crystal & space group & system & functional & remark & result \\
\hline
tetragonal ZrAl$_{3}$ (100) surface & I4/mmm & D023 structure, 16.0 Å slab, relaxed in the 1×1 cell, cut between atomic planes 2.00 Å apart, with Zr and Al outermost on both sides, for the Zr atom 0.13 Å below the outermost atom & r²SCAN & - & outward displacement from the bulk site 0.02 Å; lateral displacement from the bulk site 0.09 Å; Bader charge 0.92 e; shortest Zr-Al distance 2.809 Å \\
cubic Pt$_{3}$Ti (100) surface & Pm$\bar{3}$m & L12 structure, 15.7 Å slab, relaxed in the 1×1 cell, cut between atomic planes 1.96 Å apart, with Pt and Ti outermost on one side and Pt on the other, on the side cut with Pt and Ti outermost, for the outermost Ti atom & r²SCAN & - & outward displacement from the bulk site 0.00 Å; lateral displacement from the bulk site 0.00 Å; Bader charge 1.55 e; shortest Ti-Pt distance 2.772 Å \\
cubic TiN & Fm$\bar{3}$m & open step along [11-2] on the Ti-ended (111) surface, single-layer step from (153) vicinal with 4.5 Å wide terraces, unreconstructed, termination with the second-lowest edge energy (PBEsol, μ at midpoint of elemental limits), least-coordinated atom Ti, CN 2, stoichiometric, N with CN = 5 (r ≤ 2.53 Å) & PBEsol & - & outward displacement from the bulk site (normal to the vicinal surface) 0.08 Å; mean change in its bond lengths from the bulk -2.0 % \\
WC & P-6m2 & (01-12) surface, WC-type structure, 16.1 Å slab, relaxed in the 1×1 cell, cut between atomic planes 0.41 Å apart, with C outermost on one side and W on the other, on the side cut with W outermost, for the C atom 1.90 Å below the outermost atom & r²SCAN & r2SCAN probably overstates the clean faces' magnetism & outward displacement from the bulk site 0.02 Å; lateral displacement from the bulk site 0.03 Å; Bader charge -1.39 e; shortest C-W distance 2.047 Å; atomic magnetic moment 0.01 μB \\
hexagonal ZnO (0001) surface & P6$_{3}$mc & wurtzite structure, 20.9 Å slab, relaxed in the 1×1 cell, cut between atomic planes 1.98 Å apart, with Zn outermost on one side and O on the other, on the side cut with O outermost, for the O atom 2.42 Å below the outermost atom & r²SCAN & may depend on the slab's thickness & outward displacement from the bulk site -0.10 Å; lateral displacement from the bulk site 0.00 Å; Bader charge -1.24 e; shortest O-Zn distance 1.937 Å \\
trigonal Pd$_{2}$Al$_{3}$ (10$\bar{1}$0) surface & P$\bar{3}$m1 & D513 structure, 18.2 Å slab, relaxed in the 1×1 cell, cut between atomic planes 1.22 Å apart, with Al outermost on one side and Pd and Al on the other, on the side cut with Al outermost, for the Al atom 2.43 Å below the outermost atom & r²SCAN & - & outward displacement from the bulk site -0.07 Å; lateral displacement from the bulk site 0.02 Å; Bader charge 1.68 e; shortest Al-Pd distance 2.513 Å \\
tetragonal Ti$_{2}$N (001) surface & P4$_{2}$/mnm & anti-rutile-type structure, 18.1 Å slab, relaxed in the 1×1 cell, cut between atomic planes 1.51 Å apart, with Ti and N outermost on both sides, for the Ti atom 0.04 Å below the outermost atom & r²SCAN & r2SCAN probably overstates the clean faces' magnetism & outward displacement from the bulk site -0.08 Å; lateral displacement from the bulk site 0.15 Å; Bader charge 0.73 e; shortest Ti-N distance 1.926 Å; atomic magnetic moment 0.43 μB \\
hexagonal WS$_{2}$ (0001) surface & P6$_{3}$/mmc & 2H polytype, 25.0 Å slab, relaxed in the 1×1 cell, cut between atomic planes 3.12 Å apart, with S outermost on both sides, for the outermost S atom & r²SCAN+rVV10 & - & outward displacement from the bulk site 0.00 Å; lateral displacement from the bulk site 0.00 Å; Bader charge -0.71 e; shortest S-W distance 2.406 Å \\
TaP & I41md & (001) surface, NbAs-type structure, 17.1 Å slab, relaxed in the 1×1 cell, cut between atomic planes 1.90 Å apart, with Ta outermost on one side and P on the other, on the side cut with Ta outermost, for the outermost P atom & r²SCAN & r2SCAN probably overstates the clean faces' magnetism; the clean faces are a reconstruction, which may need heat to form & outward displacement from the bulk site 0.75 Å; lateral displacement from the bulk site 1.66 Å; Bader charge -1.17 e; shortest P-Ta distance 2.524 Å \\
hexagonal TaN (10$\bar{1}$1) surface & P$\bar{6}$m2 & WC structure type, 17.2 Å relaxed slab, surface cell 1×1, cleavage spacing 1.59 Å, Ta/N terminated faces, at the N-terminated surface the Ta atom lying 0.26 Å below the outermost atom & r²SCAN & r2SCAN probably overstates the clean faces' magnetism & outward displacement from the bulk site -0.02 Å; lateral displacement from the bulk site 0.07 Å; Bader charge 1.73 e; shortest Ta-N distance 2.072 Å; atomic magnetic moment 0.00 μB \\
trigonal SiO$_{2}$ (10$\bar{1}$0) surface & P3$_{1}$21 & α-quartz structure, 17.0 Å slab, relaxed in the 1×1 cell, a corrugated cut whose sides interlock by 1.15 Å, with O outermost on both sides, on one of the slab's two faces, for the outermost O atom & r²SCAN & the slab may have begun to change phase, so it may depend on the thickness; may depend on the slab's thickness & outward displacement from the bulk site (the lower of its 2 distinct values) -2.38 Å; outward displacement from the bulk site (the higher of its 2 distinct values) 0.29 Å; lateral displacement from the bulk site (the lower of its 2 distinct values) 1.35 Å; lateral displacement from the bulk site (the higher of its 2 distinct values) 1.68 Å; Bader charge (the lower of its 2 distinct values) -1.62 e; Bader charge (the higher of its 2 distinct values) -1.46 e \\
cubic KTaO$_{3}$ (100) surface & Pm$\bar{3}$m & cubic perovskite structure, 16.0 Å slab, relaxed in the 1×1 cell, cut between atomic planes 2.00 Å apart, with K and O outermost on one side and Ta and O on the other, on the side cut with K and O outermost, for the O atom 0.17 Å below the outermost atom & r²SCAN & may depend on the slab's thickness & outward displacement from the bulk site -0.01 Å; lateral displacement from the bulk site 0.00 Å; Bader charge -1.22 e; shortest O-Ta distance 1.831 Å \\
hexagonal Ru & P6$_{3}$/mmc & close-packed steps (A and B in turn) on the (0001) surface, vicinal (01$\bar{1}$9) (terrace width 10.5 Å), single-layer steps of two alternating kinds, no reconstruction, Ru site with CN 10 (cutoff 3.15 Å) & PBEsol & - & outward displacement from the bulk site (normal to the vicinal surface) 0.01 Å; mean change in its bond lengths from the bulk -0.2 %; centre of its occupied d states (relative to the Fermi level) -2.84 eV \\
cubic FeAl (211) surface & Pm$\bar{3}$m & Al-terminated side of a relaxed 16.2 Å, 1×1 slab whose other side ends in Fe, cut splitting one plane between the faces, Al at 1.00 Å depth below the outermost atom & r²SCAN & a lower, probably false magnetic state was set aside & outward displacement from the bulk site 0.10 Å; lateral displacement from the bulk site 0.23 Å; Bader charge 1.40 e; shortest Al-Fe distance 2.456 Å \\
cubic W & Im$\bar{3}$m & step along [0-11] (that of faces tilted towards (100)) on the (211) surface, unreconstructed monolayer-high step modeled by a (411) vicinal slab with 4.6 Å terraces, at the W site having 7 neighbors within a radius of 3.28 Å & PBEsol & - & outward displacement from the bulk site (normal to the vicinal surface) -0.20 Å; mean change in its bond lengths from the bulk -3.2 %; centre of its occupied d states (relative to the Fermi level) -2.13 eV \\
ZrN & Fm-3m & (210) surface, 15.4 Å slab, relaxed in the 1×1 cell, cut between atomic planes 1.03 Å apart, with Zr and N outermost on both sides, for the Zr atom 1.08 Å below the outermost atom & r²SCAN & r2SCAN probably overstates the clean faces' magnetism & outward displacement from the bulk site -0.09 Å; lateral displacement from the bulk site 0.08 Å; Bader charge 1.83 e; shortest Zr-N distance 2.155 Å \\
cubic Rh & Fm$\bar{3}$m & kink in the step along [1-10] on the (110) surface, Rh atom with coordination number 8 (cutoff 3.20 Å) on the unreconstructed (10 11 $\bar{2}$) vicinal surface, kink spacing 10.7 Å, terrace width 9.9 Å & PBEsol & - & outward displacement from the bulk site (normal to the vicinal surface) -0.07 Å; mean change in its bond lengths from the bulk -1.3 %; centre of its occupied d states (relative to the Fermi level) -2.50 eV \\
hexagonal ZnS (10$\bar{1}$0) surface & P6$_{3}$mc & wurtzite-type, 19.8 Å slab model cut between layers spaced 2.20 Å apart, zinc and sulfur in both surface layers, geometry optimized in the (1×1) cell, zinc atom lying 0.65 Å deeper than the outermost atom & r²SCAN & - & outward displacement from the bulk site -0.52 Å; lateral displacement from the bulk site 0.34 Å; Bader charge 0.90 e; shortest Zn-S distance 2.201 Å \\
CoSi$_{2}$ & - & open step along [11-2] on the (111) surface, structure fluorite, unreconstructed, terrace termination whole Si-Co-Si layer, step height one layer, vicinal plane (597), terrace width 13.2 Å, edge termination second in energy ranking in PBEsol at midway chemical potentials, minimum-coordination atom Si (5 neighbours), stoichiometric, Si site with 9 neighbours inside 2.76 Å & PBEsol & - & outward displacement from the bulk site (normal to the vicinal surface) -0.04 Å; mean change in its bond lengths from the bulk -1.0 % \\
cubic CuBe (110) surface & Pm$\bar{3}$m & 17.0 Å thick slab, relaxed (1×1) surface cell, cleaved between planes 1.89 Å apart, both surfaces terminated by Cu and Be, Be atom 1.83 Å below the topmost atom & r²SCAN & - & outward displacement from the bulk site 0.03 Å; lateral displacement from the bulk site 0.00 Å; Bader charge 1.43 e; shortest Be-Cu distance 2.263 Å \\
InN & P63mc & (10-10) surface, wurtzite structure, 18.4 Å slab, relaxed in the 1×1 cell, cut between atomic planes 2.05 Å apart, with In and N outermost on both sides, for the In atom 0.93 Å below the outermost atom & r²SCAN & - & outward displacement from the bulk site 0.09 Å; lateral displacement from the bulk site 0.01 Å; Bader charge 1.54 e; shortest In-N distance 2.107 Å \\
NiSi$_{2}$ & - & open step along [11-2] on the (111) surface, fluorite structure, unreconstructed, Si-Ni-Si trilayer-terminated terraces, single-layer step, vicinal (375) surface, terrace width 9.5 Å, most stable edge termination in PBEsol at mid-range chemical potentials, lowest-coordinated atom 5-fold Si, 1 excess Si per period relative to bulk and terraces, for the 5-fold coordinated Si atom (cutoff 2.80 Å) & PBEsol & - & outward displacement from the bulk site (normal to the vicinal surface) -0.24 Å; mean change in its bond lengths from the bulk -2.9 % \\
SrF2 & Fm-3m & (111) surface, fluorite-type structure, 16.7 Å slab, relaxed in the 1×1 cell, cut between atomic planes 1.67 Å apart, with F outermost on both sides, for the F atom 1.64 Å below the outermost atom & r²SCAN & - & outward displacement from the bulk site -0.02 Å; lateral displacement from the bulk site 0.00 Å; Bader charge -0.86 e; shortest F-Sr distance 2.486 Å \\
HfO2 & P42/nmc & (100) surface, tetragonal structure, 17.9 Å slab, relaxed in the 1×1 cell, cut between atomic planes 1.79 Å apart, with Hf and O outermost on both sides, for the Hf atom 0.37 Å below the outermost atom & r²SCAN & may depend on the slab's thickness & outward displacement from the bulk site -0.17 Å; lateral displacement from the bulk site 0.85 Å; Bader charge 2.61 e; shortest Hf-O distance 2.011 Å \\